DFT results

## gas-phase reaction Si(OEt)4 + HF → SiF(OEt)3 + EtOH
PBE0-D3(BJ) results
imaginary frequency of the transition state (absolute value): 465 cm-1
F···H separation in the TS structure for the bond undergoing scission: 1.273 angstrom
Si···O separation in the TS structure for the bond undergoing scission: 1.766 angstrom
forming O-H bond length in the transition state: 1.087 angstrom
forming Si-F bond length in the transition state: 2.081 angstrom

## gas-phase reaction TeEt2 + HF → TeEtF + C2H6
PBE0-D3(BJ) results
imaginary frequency of the transition state (absolute value): 870 cm-1
F···H separation in the TS structure for the bond undergoing scission: 1.366 angstrom
Te···C separation in the TS structure for the bond undergoing scission: 2.553 angstrom
forming C-H bond length in the transition state: 1.243 angstrom
forming Te-F bond length in the transition state: 2.248 angstrom

## gas-phase reaction SeH(OiPr) → Se + iPrOH
PBE0-D3(BJ) results
imaginary frequency of the transition state (absolute value): 1516 cm-1
Se···H separation in the TS structure for the bond undergoing scission: 1.589 angstrom
Se···O separation in the TS structure for the bond undergoing scission: 1.977 angstrom
forming O-H bond length in the transition state: 1.307 angstrom

## gas-phase reaction Sn(dmamp)2 + NH3 → Sn(NH2)(dmamp) + Hdmamp, dmamp: 1-dimethylamino-2-methyl-2-propoxo
PBE0-D3(BJ) results
imaginary frequency of the transition state (absolute value): 666 cm-1
N···H separation in the TS structure for the bond undergoing scission: 1.378 angstrom
Sn···O separation in the TS structure for the bond undergoing scission: 2.356 angstrom
forming O-H bond length in the transition state: 1.127 angstrom
forming Sn-N bond length in the transition state: 2.246 angstrom

## gas-phase reaction AlH2(NEtMe) → AlH2(NHMe) + C2H4
PBE0-D3(BJ) results
imaginary frequency of the transition state (absolute value): 380 cm-1
C···H separation in the TS structure for the bond undergoing scission: 1.906 angstrom
N···C separation in the TS structure for the bond undergoing scission: 1.575 angstrom
forming N-H bond length in the transition state: 1.089 angstrom

## gas-phase reaction Ta(NEtMe)5 + H2S → Ta(NEtMe)4(SH) + HNEtMe
PBE0-D3(BJ) results
imaginary frequency of the transition state (absolute value): 560 cm-1
S···H separation in the TS structure for the bond undergoing scission: 1.503 angstrom
Ta···N separation in the TS structure for the bond undergoing scission: 2.170 angstrom
forming N-H bond length in the transition state: 1.536 angstrom
forming Ta-S bond length in the transition state: 3.087 angstrom

## gas-phase reaction Zr(tBu)(NMe2)3 → ZrH(NMe2)3 + Me2C=CH2
PBE0-D3(BJ) results
imaginary frequency of the transition state (absolute value): 274 cm-1
C···H separation in the TS structure for the bond undergoing scission: 1.805 angstrom
Zr···C separation in the TS structure for the bond undergoing scission: 2.560 angstrom
forming Zr-H bond length in the transition state: 1.888 angstrom

## the gas-phase reaction GeEt4 → GeHEt3 + C2H4
PBE0-D3(BJ) results
imaginary frequency of the transition state (absolute value): 1006 cm-1
C···H separation in the TS structure for the bond undergoing scission: 1.354 angstrom
Ge···C separation in the TS structure for the bond undergoing scission: 2.452 angstrom
forming Ge-H bond length in the transition state: 1.732 angstrom

## the gas-phase reaction Al(CH3)2Br → Al(CH2)Br + CH4
PBE0-D3(BJ) results
magnitude of the imaginary frequency at the transition state: 1256 cm-1
TS C···H distance (bond cleavage): 1.674 angstrom
TS Al···C distance (bond cleavage): 2.177 angstrom
C-H bond length in the transition state (forming bond): 1.334 angstrom

## gas-phase reaction Ti(NEt2)4 → Ti(NHEt)(NEt2)3 + C2H4
PBE0-D3(BJ) results
imaginary frequency of the transition state (absolute value): 956 cm-1
C···H separation in the TS structure for the bond undergoing scission: 1.709 angstrom
N···C separation in the TS structure for the bond undergoing scission: 1.540 angstrom
forming N-H bond length in the transition state: 1.150 angstrom

## gas-phase reaction GaH2(hmds) → GaH + SiMe3(NHSiMe3), hmds: bis(trimethylsilyl)amido
PBE0-D3(BJ) results
imaginary frequency of the transition state (absolute value): 1421 cm-1
Ga···H separation in the TS structure for the bond undergoing scission: 1.599 angstrom
Ga···N separation in the TS structure for the bond undergoing scission: 2.116 angstrom
forming N-H bond length in the transition state: 1.544 angstrom

## gas-phase reaction Rh(MeCp)(cod) + NH3 → Rh(NH2)(cod) + MeCpH, cod: 1,5-cyclooctadiene
PBE0-D3(BJ) results
imaginary frequency of the transition state (absolute value): 374 cm-1
N···H separation in the TS structure for the bond undergoing scission: 1.634 angstrom
Rh···C separation in the TS structure for the bond undergoing scission: 3.285 angstrom
forming C-H bond length in the transition state: 1.189 angstrom
forming Rh-N bond length in the transition state: 2.038 angstrom

## gas-phase reaction AlH2F → AlH + HF
PBE0-D3(BJ) results
imaginary frequency of the transition state (absolute value): 1276 cm-1
Al···H separation in the TS structure for the bond undergoing scission: 1.733 angstrom
Al···F separation in the TS structure for the bond undergoing scission: 1.928 angstrom
forming F-H bond length in the transition state: 1.186 angstrom

## gas-phase reaction ZnCl(NMe2) → ZnHCl + MeN=CH2
PBE0-D3(BJ) results
imaginary frequency of the transition state (absolute value): 729 cm-1
C···H separation in the TS structure for the bond undergoing scission: 1.619 angstrom
Zn···N separation in the TS structure for the bond undergoing scission: 2.019 angstrom
forming Zn-H bond length in the transition state: 1.691 angstrom

## gas-phase reaction SbH2(NEt2) → SbH3 + EtN=CHMe
PBE0-D3(BJ) results
imaginary frequency of the transition state (absolute value): 826 cm-1
C···H separation in the TS structure for the bond undergoing scission: 2.011 angstrom
Sb···N separation in the TS structure for the bond undergoing scission: 2.173 angstrom
forming Sb-H bond length in the transition state: 2.101 angstrom

## the gas-phase reaction Rh(OAc)3 + H2 → RhH(OAc)2 + AcOH
PBE0-D3(BJ) results
imaginary frequency of the transition state (absolute value): 346 cm-1
r_TS(H-H, breaking): 0.762 angstrom
Rh···O separation in the TS structure for the bond undergoing scission: 2.639 angstrom
forming O-H bond length in the transition state: 2.089 angstrom
forming Rh-H bond length in the transition state: 2.282 angstrom

## gas-phase reaction AsH2(NiPr2) → AsH2(NHiPr) + propene
PBE0-D3(BJ) results
imaginary frequency of the transition state (absolute value): 1112 cm-1
C···H separation in the TS structure for the bond undergoing scission: 1.679 angstrom
N···C separation in the TS structure for the bond undergoing scission: 1.623 angstrom
forming N-H bond length in the transition state: 1.145 angstrom

## gas-phase reaction SnBr4 + H2O → SnBr3(OH) + HBr
PBE0-D3(BJ) results
imaginary frequency of the transition state (absolute value): 475 cm-1
O···H separation in the TS structure for the bond undergoing scission: 1.310 angstrom
Sn···Br separation in the TS structure for the bond undergoing scission: 3.240 angstrom
forming Br-H bond length in the transition state: 1.601 angstrom
forming Sn-O bond length in the transition state: 2.024 angstrom

## gas-phase reaction NH2CH2CH2NH2 → CH2CHNH2 + NH3
PBE0-D3(BJ) results
magnitude of the imaginary frequency at the transition state: 941 cm-1
TS C···H distance (bond cleavage): 1.804 angstrom
TS C···N distance (bond cleavage): 1.556 angstrom
N-H bond length in the transition state (forming bond): 1.126 angstrom

## gas-phase reaction SiH3(NMe2) + NH3 → SiH2(NH2)(NMe2) + H2
PBE0-D3(BJ) results
imaginary frequency of the transition state (absolute value): 1376 cm-1
N···H separation in the TS structure for the bond undergoing scission: 1.228 angstrom
Si···H separation in the TS structure for the bond undergoing scission: 1.865 angstrom
interatomic distance of the forming hydrogen-hydrogen bond in the transition structure: 1.110 angstrom
forming Si-N bond length in the transition state: 1.878 angstrom

## the gas-phase reaction Rh(iPr-amd)(chd) + NH3 → Rh(NH2)(chd) + HiPr-amd, chd: 1,3-cyclohexadiene, iPr-amd: N,N'-diisopropylacetamidinato
PBE0-D3(BJ) results
imaginary frequency of the transition state (absolute value): 1177 cm-1
N···H separation in the TS structure for the bond undergoing scission: 1.297 angstrom
Rh···N separation in the TS structure for the bond undergoing scission: 3.070 angstrom
forming N-H bond length in the transition state: 1.276 angstrom
forming Rh-N bond length in the transition state: 2.065 angstrom

## the gas-phase reaction TaF4(NEt2) → TaF4(NHEt) + C2H4
PBE0-D3(BJ) results
imaginary frequency of the transition state (absolute value): 1408 cm-1
C···H separation in the TS structure for the bond undergoing scission: 1.258 angstrom
N···C separation in the TS structure for the bond undergoing scission: 2.335 angstrom
forming N-H bond length in the transition state: 1.608 angstrom

## gas-phase reaction Rh(MeCp)(CO)2 + NH3 → Rh(NH2)(CO)2 + MeCpH
PBE0-D3(BJ) results
imaginary frequency of the transition state (absolute value): 413 cm-1
N···H separation in the TS structure for the bond undergoing scission: 1.596 angstrom
Rh···C separation in the TS structure for the bond undergoing scission: 3.220 angstrom
forming C-H bond length in the transition state: 1.199 angstrom
forming Rh-N bond length in the transition state: 2.055 angstrom

## gas-phase reaction Mo(OiPr)6 + H2O → Mo(OH)(OiPr)5 + iPrOH
PBE0-D3(BJ) results
imaginary frequency of the transition state (absolute value): 534 cm-1
O···H separation in the TS structure for the bond undergoing scission: 1.144 angstrom
Mo···O separation in the TS structure for the bond undergoing scission: 2.209 angstrom
forming O-H bond length in the transition state: 1.239 angstrom
forming Mo-O bond length in the transition state: 2.228 angstrom

## gas-phase reaction AlCl3 + H2O → AlCl2(OH) + HCl
ωB97M-V results
imaginary frequency of the transition state (absolute value): 384 cm-1
O···H separation in the TS structure for the bond undergoing scission: 1.550 angstrom
Al···Cl separation in the TS structure for the bond undergoing scission: 2.433 angstrom
forming Cl-H bond length in the transition state: 1.381 angstrom
forming Al-O bond length in the transition state: 1.753 angstrom

## gas-phase reaction SiH2(NEt2)2 → SiH3(NEt2) + EtN=CHMe
PBE0-D3(BJ) results
imaginary frequency of the transition state (absolute value): 689 cm-1
C···H separation in the TS structure for the bond undergoing scission: 1.934 angstrom
Si···N separation in the TS structure for the bond undergoing scission: 1.917 angstrom
forming Si-H bond length in the transition state: 1.697 angstrom

## gas-phase reaction Al(CH3O)I2 → AlHI2 + HCHO
PBE0-D3(BJ) results
magnitude of the imaginary frequency at the transition state: 379 cm-1
TS C···H distance (bond cleavage): 2.142 angstrom
TS Al···O distance (bond cleavage): 1.941 angstrom
Al-H bond length in the transition state (forming bond): 1.629 angstrom

## the gas-phase reaction GeCl3(NEt2) → GeCl3(NHEt) + C2H4
PBE0-D3(BJ) results
imaginary frequency of the transition state (absolute value): 1077 cm-1
C···H separation in the TS structure for the bond undergoing scission: 1.742 angstrom
N···C separation in the TS structure for the bond undergoing scission: 1.608 angstrom
forming N-H bond length in the transition state: 1.132 angstrom

## the gas-phase reaction Ni(acac)2 → Ni(acac)(CH3) + CH3C(O)CHCO, acac: acetylacetonate
PBE0-D3(BJ) results
remark: a ground state's spin is unsure; a bond opens before this saddle, over an unknown barrier
magnitude of the imaginary frequency at the transition state: 307 cm-1
transition-state C–C bond length for the bond being broken: 1.958 angstrom
TS Ni···O distance (bond cleavage): 2.933 angstrom
Ni-C bond length in the transition state (forming bond): 2.011 angstrom

## gas-phase reaction HfCl3(NEtMe) → HfHCl3 + MeN=CHMe
PBE0-D3(BJ) results
imaginary frequency of the transition state (absolute value): 235 cm-1
C···H separation in the TS structure for the bond undergoing scission: 2.025 angstrom
Hf···N separation in the TS structure for the bond undergoing scission: 2.299 angstrom
forming Hf-H bond length in the transition state: 1.872 angstrom

## gas-phase reaction Zr(MeCp)2Me(OMe) + H2O → Zr(MeCp)Me(OH)(OMe) + MeCpH
PBE0-D3(BJ) results
imaginary frequency of the transition state (absolute value): 954 cm-1
O···H separation in the TS structure for the bond undergoing scission: 1.322 angstrom
Zr···C separation in the TS structure for the bond undergoing scission: 3.773 angstrom
forming C-H bond length in the transition state: 1.313 angstrom
forming Zr-O bond length in the transition state: 2.129 angstrom

## the gas-phase reaction SiH2(NEt2)2 + H2O → SiH(NEt2)2(OH) + H2
PBE0-D3(BJ) results
imaginary frequency of the transition state (absolute value): 1149 cm-1
O···H separation in the TS structure for the bond undergoing scission: 1.160 angstrom
Si···H separation in the TS structure for the bond undergoing scission: 1.755 angstrom
interatomic distance of the forming hydrogen-hydrogen bond in the transition structure: 1.088 angstrom
forming Si-O bond length in the transition state: 1.887 angstrom